DFT results

NbRh/indium arsenide (100) by r2SCAN meta-GGA → interfacial energy σ 0.64 J/m²
P-3m1 PtSe2(0001) on R-3c Al2O3(0001) by r2SCAN+rVV10 with HSE06 band edges (remark: this method failed a lab check: a barrier's change between two metals on one substrate) → n-SBH 5.99 eV, p-SBH 2.21 eV
junction between strontium zirconate and barium stannate, (001) orientation, at the in-plane lattice constant of BaSnO3 by a dielectric-dependent hybrid with spin–orbit coupling (remark: this method failed a lab check: barrier for electrons) → Ec(BaSnO3) - Ec(SrZrO3) -2.890 eV
crystalline Ru3Os on amorphous Al2O3 by r2SCAN with HSE06 band edges (remark: a learned potential made the glass; doubtful) → p-SBH 3.764 eV
Mo0.25W0.75Te2 on MoS2 by r2SCAN+rVV10 with HSE06 band edges (remark: this method failed a lab check: barrier for holes) → Ev(MoS2) - Ev(Mo0.25W0.75Te2) -1.352 eV
Cmc21 Si2N2O(010) on P63/mmc Co(10-11) by r2SCAN+rVV10 (remark: an idealized interface; this method failed its lab check) → clamped-ion inverse interface capacitance -2.5 m²/F, added EOT (electronic response only) -0.9 Å
Ca5Sb3/6H-SiC(000-1) by r2SCAN meta-GGA → interfacial energy σ 1.86 J/m²
rhombohedral CaGa2As2(11-20) on top of tetragonal AlInAs2(100) [zincblende (110)] by r2SCAN+rVV10 with HSE06 band edges → Ev(CaGa2As2) - Ev(AlInAs2) 1.33 eV, Ec(CaGa2As2) - Ec(AlInAs2) 0.33 eV
orthorhombic platinum silicide (100) on top of monoclinic arsenic telluride (001) by r2SCAN+rVV10 → shortest interatomic distance across the interface 2.39 Å, interface dipole potential step ΔV 0.64 eV
junction between ZnMgTe (Zn content 81.25%) and gallium antimonide, (110) orientation, at the in-plane lattice constant of GaSb by HSE06 with spin–orbit coupling → Ev(Zn0.8125Mg0.1875Te) - Ev(GaSb) -0.898 eV, computed band gap Eg of Zn0.8125Mg0.1875Te 2.085 eV, computed band gap Eg of GaSb 0.593 eV
tantalum pentoxide (100) (B-type pentoxide type) with a palladium(001) overlayer by r2SCAN+rVV10 (remark: this method failed a lab check: a work of adhesion's change between two substrates) → work of separation (WoS) 1.19 J/m², work of adhesion (limited to the metal's work of cohesion) 1.19 J/m², equilibrium contact angle 116 °
R-3m CaCN2(01-12) on Pm-3m SrTiO3(100) by r2SCAN+rVV10 → work of interfacial separation 1.11 J/m², shortest interatomic distance across the interface 2.22 Å, interface dipole potential step ΔV -1.00 eV
orthorhombic tantalum(V) nitride (001) on top of rhombohedral MgAl2Se4(0001) by r2SCAN+rVV10 → work of interfacial separation 0.39 J/m², shortest interatomic distance across the interface 3.01 Å, interface dipole potential step ΔV 0.72 eV
lanthanum hexaboride (111) (calcium hexaboride type) with a bismuth(0001) overlayer by r2SCAN+rVV10 → work of separation (WoS) 0.51 J/m², work of adhesion (limited to the metal's work of cohesion) 0.51 J/m², equilibrium contact angle 51 °, interfacial separation 2.66 Å
GeH on MoSSe by HSE06 with r2SCAN's spin-orbit shift → computed band gap Eg of MoSSe 1.938 eV, computed band gap Eg of GeH 1.952 eV
a-SiO2/mostly crystalline HfO2 interface with a layer of P oxide at a coverage of 10.9×10¹⁴ cations/cm² by r2SCAN meta-GGA (remark: a learned potential made the glass; this method failed its lab check) → excess energy per cation over the crystalline oxide -0.472 eV